{"formula": "ordered Ta0.25Nb0.75O2", "sg": "Pmmm", "xc": "LDA", "density of states within about 0.4 eV of the Fermi level [states/eV per atom]": 0.467}
{"formula": "Ta4WMoC6", "sg": "P3m1", "xc": "TPSS", "density of states within about 0.4 eV of the Fermi level [states/eV per atom]": 0.394}
{"formula": "ZrMo2N3", "sg": "P6322", "case": "(11-20) biaxial strain, ε = +2.4%", "xc": "LDA", "density of states within about 0.4 eV of the Fermi level [states/eV per atom]": 0.393, "mean in-plane stress, positive in tension [GPa]": 13.28}
{"formula": "SrY2CoO5", "sg": "Immm", "case": "ferromagnetic configuration", "xc": "revPBE", "density of states within about 0.4 eV of the Fermi level [states/eV per atom]": 0.173, "spin polarisation near the Fermi level [%]": -45.13, "largest spin moment on one atom [μB]": 1.741}
{"formula": "Nb3HfO8", "sg": "Imm2", "xc": "PBEsol", "remark": "doubtful: the cell isn't fully relaxed", "density of states within about 0.4 eV of the Fermi level [states/eV per atom]": 0.274, "energy relative to the Cmmm order [meV/atom]": -45.87}
{"formula": "MoReSn2Te8", "sg": "P3m1", "xc": "LDA", "density of states within about 0.4 eV of the Fermi level [states/eV per atom]": 0.551}
{"formula": "HfZrTiN3", "sg": "P-6m2", "case": "(0001) biaxial strain, ε = -0.5%", "xc": "LDA", "density of states within about 0.4 eV of the Fermi level [states/eV per atom]": 0.305}
{"formula": "Ga6Se2Te7", "sg": "C2/m", "xc": "r²SCAN+D3(BJ)", "density of states within about 0.4 eV of the Fermi level [states/eV per atom]": 0.332}
{"formula": "ordered Hf0.5Zr0.5As2", "sg": "Pmn21", "case": "(100) biaxial strain, ε = -1.5%", "xc": "rSCAN", "density of states within about 0.4 eV of the Fermi level [states/eV per atom]": 0.148}
{"formula": "ZrTi3Ge4Si4", "sg": "C2", "case": "+1% [001] uniaxial strain, lateral dimensions fixed", "xc": "PBEsol", "density of states within about 0.4 eV of the Fermi level [states/eV per atom]": 0.368, "energy relative to the unstrained cell [meV/atom]": 1.673, "uniaxial stress, positive in tension [GPa]": 3.499}
{"formula": "Ti4Ir7Ge6", "sg": "Im-3m", "xc": "PBEsol", "density of states within about 0.4 eV of the Fermi level [states/eV per atom]": 0.565}
{"formula": "Pb3C2Ge", "sg": "P3m1", "xc": "LDA", "density of states within about 0.4 eV of the Fermi level [states/eV per atom]": 0.239}
{"formula": "Ta2W2S5Se3", "sg": "Cm", "case": "+4.5% biaxial strain in the (100) plane, other dimensions held", "xc": "optB88-vdW", "density of states within about 0.4 eV of the Fermi level [states/eV per atom]": 0.395, "energy relative to the unstrained cell [meV/atom]": 58.37, "mean in-plane stress, positive in tension [GPa]": 9.399}
{"formula": "WTiRu2O8", "sg": "P2/m", "case": "+1.5% uniaxial strain along [001]", "xc": "PBEsol", "density of states within about 0.4 eV of the Fermi level [states/eV per atom]": 0.514, "energy relative to the unstrained cell [meV/atom]": 0.945, "uniaxial stress, positive in tension [GPa]": 2.024}
{"formula": "Sr2Pt5Cd5", "sg": "P-6m2", "xc": "r2SCAN", "density of states within about 0.4 eV of the Fermi level [states/eV per atom]": 0.381}
{"formula": "ZrVSe4", "sg": "Pc", "xc": "LAK", "density of states within about 0.4 eV of the Fermi level [states/eV per atom]": 0.240, "spin polarisation near the Fermi level [%]": 66.83, "largest spin moment on one atom [μB]": 1.584}
{"formula": "β-pyrochlore RbOs2O6", "case": "at the lattice parameters of KOs2O6", "xc": "PBEsol", "density of states within about 0.4 eV of the Fermi level [states/eV per atom]": 0.582}
{"formula": "HfV2TaN4", "sg": "P3m1", "case": "at the lattice parameters of HfTi2TaN4", "xc": "LDA", "density of states within about 0.4 eV of the Fermi level [states/eV per atom]": 0.492}
{"formula": "Pb2SnSe3", "sg": "Pmmm", "case": "pressurized to 4.5 GPa", "xc": "PBEsol", "density of states within about 0.4 eV of the Fermi level [states/eV per atom]": 0.405}
{"formula": "Fe2AsBr", "sg": "P-6m2", "case": "ISPIN = 1", "xc": "revTPSS", "density of states within about 0.4 eV of the Fermi level [states/eV per atom]": 1.438}
{"formula": "Pb3V2O7", "sg": "I4/mmm", "xc": "r2SCAN", "density of states within about 0.4 eV of the Fermi level [states/eV per atom]": 0.351}
{"formula": "PtCrO2", "sg": "C2/m", "xc": "PBE", "density of states within about 0.4 eV of the Fermi level [states/eV per atom]": 0.185, "largest spin moment on one atom [μB]": 2.674}
{"formula": "Nb3AsP2", "sg": "Cm", "case": "+1% biaxial strain in the (010) plane", "xc": "PBEsol", "remark": "doubtful: the average over energy may be far from the value at the Fermi level itself, and can even change the other way", "density of states within about 0.4 eV of the Fermi level [states/eV per atom]": 0.292}
{"formula": "RuIr3Si8", "sg": "C2/m", "case": "at the lattice parameters of RuCo3Si8", "xc": "PBE", "density of states within about 0.4 eV of the Fermi level [states/eV per atom]": 0.337}